DFT results

transition-state theory on optB88-vdW//r²SCAN+rVV10 run on bare Ru(0001), reaction RuCp2 → C10H9Ru* + H* (by C-H scission; RuCp2 = bis(cyclopentadienyl)ruthenium) at a full inhibitor layer of butanethiol (bound by BuSH → C4H9S* + ½ H2; 5.7 per nm²), 1.57 nm² cell, gas at 10 Pa (remark: not checked against measurements; from a constrained structure, not a true saddle; the final products' energy is unknown; with estimated vibrations) finished: log₁₀ of the net reaction rate per surface site (s⁻¹) at 150 °C, side reactions ignored = -67.1, log₁₀ of the net reaction rate per surface site (s⁻¹) at 250 °C, side reactions ignored = -54.3, log₁₀ of the net reaction rate per surface site (s⁻¹) at 350 °C, side reactions ignored = -45.6
transition-state theory on r²SCAN+rVV10 run on amorphous Al₂O₃ surface bearing 7.2 OH groups per nm², reaction C4H7O2* + H* → nPrCOOH at a full inhibitor layer of butanoic acid (bound by nPrCOOH + OH* → C4H7O2* + H2O; 4.5 per nm²), supercell area of 1.11 nm² (remark: this method missed its lab check on layers' densities and losses; one patch of a glass that a learned potential made; other bonds change too; the loss may only thin the layer; the slab has a lower form) finished: log₁₀ of the net reaction rate per surface site (s⁻¹) at 150 °C, side reactions ignored = -7.9, log₁₀ of the net reaction rate per surface site (s⁻¹) at 250 °C, side reactions ignored = -2.6, log₁₀ of the net reaction rate per surface site (s⁻¹) at 350 °C, side reactions ignored = 0.9, log₁₀ of the net reaction rate per surface site (s⁻¹) at 450 °C, side reactions ignored = 3.4
transition-state theory on rev-vdW-DF2//r²SCAN+rVV10 run on bare W(110) surface, reaction ethanedithiol → S* + C2H4* + S* + H* + H* (in which further bonds part too; ethanedithiol = 1,2-ethanedithiol), lateral cell area 1.13 nm², under 10 Pa of gas (remark: this method missed its lab check on sticking probabilities; other bonds change too; the saddle covers only part of the step; the saddle may be that of another motion; with estimated vibrations) finished: log₁₀ of the net reaction rate per surface site (s⁻¹) at 150 °C, side reactions ignored = 4.4, log₁₀ of the net reaction rate per surface site (s⁻¹) at 250 °C, side reactions ignored = 4.4, log₁₀ of the net reaction rate per surface site (s⁻¹) at 350 °C, side reactions ignored = 4.3, log₁₀ of the net reaction rate per surface site (s⁻¹) at 450 °C, side reactions ignored = 4.3
transition-state theory on optB88-vdW//r²SCAN+rVV10 run on methylated amorphous SiO₂ as a model for SiOCH, with 2.8 Si–CH₃ nm⁻² and 1.4 OH nm⁻², reaction [CHO2]* + Ru(tmm)(CO)3 → [CHO2]Ru(tmm)(CO)2* + CO (Ru(tmm)(CO)3 = tricarbonyl(trimethylenemethane)ruthenium) at a full inhibitor layer of HCOOH (bound by HCOOH + OH* → CHO2* + H2O; 1.4 per nm²), less one molecule per cell,, lateral cell area 1.45 nm², under 10 Pa of gas (remark: not checked against measurements; from a constrained structure, not a true saddle; one patch of a glass that a learned potential made; the slab may have a lower form; with estimated vibrations) finished: log₁₀ of the net reaction rate per surface site (s⁻¹) at 150 °C, side reactions ignored = -15.1, log₁₀ of the net reaction rate per surface site (s⁻¹) at 250 °C, side reactions ignored = -12.4, log₁₀ of the net reaction rate per surface site (s⁻¹) at 350 °C, side reactions ignored = -10.5
transition-state theory on HSE06-D3(BJ)//r²SCAN+rVV10 run on amorphous Si₃N₄, surface groups: 4.3 NH₂/nm² + 4.3 NH/nm², reaction N-H* + PCl3 → N-PCl2* + HCl, lateral cell area 1.16 nm², under 10 Pa of gas (remark: r2SCAN+rVV10 missed its lab check on sticking probabilities; its edge-sharing tetrahedra may be unusually reactive; one patch of a glass that a learned potential made; the adsorbed by-product has given its proton to another atom; the adsorbed molecule has a nearly broken bond; the slab has a lower form) finished: log₁₀ of the net reaction rate per surface site (s⁻¹) at 150 °C, side reactions ignored = 4.3, log₁₀ of the net reaction rate per surface site (s⁻¹) at 250 °C, side reactions ignored = 4.1, log₁₀ of the net reaction rate per surface site (s⁻¹) at 350 °C, side reactions ignored = 3.7, log₁₀ of the net reaction rate per surface site (s⁻¹) at 450 °C, side reactions ignored = 3.2
transition-state theory on rev-vdW-DF2//r²SCAN+rVV10 run on bare TiN(100), reaction Ru(EtCp)2 → C14H17Ru* + H* (by C-H scission, on the surface's metal atoms; Ru(EtCp)2 = bis(ethylcyclopentadienyl)ruthenium) at a full inhibitor layer of 1,3-dimethylimidazol-2-ylidene (bound by IMe → C5H7N2* + ½ H2; 3.4 per nm²), less one molecule per cell,, 1.78 nm² cell, gas at 10 Pa (remark: not checked against measurements; a higher saddle may lie on the way; an unconfirmed saddle; assumes that the H is carried off; other bonds change too; with estimated vibrations) finished: log₁₀ of the net reaction rate per surface site (s⁻¹) at 150 °C, side reactions ignored = -12.7, log₁₀ of the net reaction rate per surface site (s⁻¹) at 250 °C, side reactions ignored = -10.5, log₁₀ of the net reaction rate per surface site (s⁻¹) at 350 °C, side reactions ignored = -8.9
transition-state theory on r²SCAN+rVV10 run on bare Cu(111) surface, reaction phenol → C6H5O* + H* (by C-H scission), lateral cell area 0.88 nm², under 10 Pa of gas (remark: this method missed its lab check on sticking probabilities; assumes that the H is carried off; with estimated vibrations) finished: log₁₀ of the net reaction rate per surface site (s⁻¹) at 150 °C, side reactions ignored = -4.8, log₁₀ of the net reaction rate per surface site (s⁻¹) at 250 °C, side reactions ignored = -3.9, log₁₀ of the net reaction rate per surface site (s⁻¹) at 350 °C, side reactions ignored = -3.3, log₁₀ of the net reaction rate per surface site (s⁻¹) at 450 °C, side reactions ignored = -2.8
transition-state theory on HSE06-D3(BJ)//r²SCAN+rVV10 run on amorphous TiO2 with 4.1 OH per nm², reaction O-H* + HfCl4 → O-HfCl3* + HCl at a full inhibitor layer of trimethoxy(propyl)silane (bound by Si(nPr)(OMe)3 + H* → SiC5H13O2* + CH4O; 2.0 per nm²), 1.46 nm² cell, gas at 10 Pa (remark: not checked against measurements; from a constrained structure, not a true saddle; one patch of a glass that a learned potential made; the rate leaves out the wait in a deeper state, so may be far too fast; the top may be a constrained point on the way into the layer; with estimated vibrations) finished: log₁₀ of the net reaction rate per surface site (s⁻¹) at 150 °C, side reactions ignored = 2.9, log₁₀ of the net reaction rate per surface site (s⁻¹) at 250 °C, side reactions ignored = 3.8, log₁₀ of the net reaction rate per surface site (s⁻¹) at 350 °C, side reactions ignored = 3.2
transition-state theory on rev-vdW-DF2//r²SCAN+rVV10 run on bare Mo(110) surface, reaction SiH3(NiPr2) → SiH2(NiPr2)* + H* (SiH3(NiPr2) = (diisopropylamino)silane) at a full inhibitor layer of (dimethylamino)trimethylsilane (bound by SiMe3(NMe2) → SiC5H14N* + ½ H2; 2.0 per nm²), less one molecule per cell,, lateral cell area 1.54 nm², under 10 Pa of gas (remark: not checked against measurements; an upper limit; other bonds change too; with estimated vibrations) finished: log₁₀ of the net reaction rate per surface site (s⁻¹) at 150 °C, side reactions ignored = 4.3, log₁₀ of the net reaction rate per surface site (s⁻¹) at 250 °C, side reactions ignored = 4.3, log₁₀ of the net reaction rate per surface site (s⁻¹) at 350 °C, side reactions ignored = 4.3
transition-state theory on optB88-vdW//r²SCAN+rVV10 run on amorphous HfO₂ surface bearing 6.7 OH groups per nm², reaction APTES → C9H22NO3Si* + H* (by N-H scission; APTES = (3-aminopropyl)triethoxysilane), lateral cell area 1.19 nm², under 10 Pa of gas (remark: r2SCAN+rVV10 missed its lab check on sticking probabilities; a by-product's leaving isn't counted; a higher saddle may lie on the way; an unconfirmed saddle; one patch of a glass that a learned potential made; the product can fall back, so it assumes a further step that takes 1 s; with estimated vibrations) finished: log₁₀ of the net reaction rate per surface site (s⁻¹) at 150 °C, side reactions ignored = -10.9, log₁₀ of the net reaction rate per surface site (s⁻¹) at 250 °C, side reactions ignored = -8.8, log₁₀ of the net reaction rate per surface site (s⁻¹) at 350 °C, side reactions ignored = -8.1, log₁₀ of the net reaction rate per surface site (s⁻¹) at 450 °C, side reactions ignored = -9.3
transition-state theory on r²SCAN+rVV10 run on Si(100) (2×1) reconstructed surface with every dimer atom capped by one H, reaction Si-H* + Ru(EtCp)(dmpd) → Si-Ru(dmpd)* + EtCpH (with further changes of bonds; Ru(EtCp)(dmpd) = (2,4-dimethylpentadienyl)(ethylcyclopentadienyl)ruthenium), lateral cell area 1.18 nm², under 10 Pa of gas (remark: this method missed its lab check on sticking probabilities; a lower path may exist; crowded by its periodic images; other bonds change too; the saddle covers only part of the step; with estimated vibrations) finished: log₁₀ of the net reaction rate per surface site (s⁻¹) at 150 °C, side reactions ignored = -13.1, log₁₀ of the net reaction rate per surface site (s⁻¹) at 250 °C, side reactions ignored = -10.8, log₁₀ of the net reaction rate per surface site (s⁻¹) at 350 °C, side reactions ignored = -9.1, log₁₀ of the net reaction rate per surface site (s⁻¹) at 450 °C, side reactions ignored = -7.9
transition-state theory on ωB97M-V//r²SCAN+rVV10 run on hydroxylated m-ZrO₂(1̄11) slab carrying 4.5 bridging OH per nm², reaction O-H* + Ru(EtCp)2 → O-Ru(EtCp)* + EtCpH (Ru(EtCp)2 = bis(ethylcyclopentadienyl)ruthenium), lateral cell area 1.33 nm², under 10 Pa of gas (remark: r2SCAN+rVV10 missed its lab check on sticking probabilities; an upper limit) finished: log₁₀ of the net reaction rate per surface site (s⁻¹) at 150 °C, side reactions ignored = -14.2, log₁₀ of the net reaction rate per surface site (s⁻¹) at 250 °C, side reactions ignored = -11.8, log₁₀ of the net reaction rate per surface site (s⁻¹) at 350 °C, side reactions ignored = -10.2, log₁₀ of the net reaction rate per surface site (s⁻¹) at 450 °C, side reactions ignored = -9.0